First-principles data

compound	symmetry	method	E_form [eV atom⁻¹]
SnPb2CGe2	I-4m2	PET-OMat-S (machine-learned potential)	0.66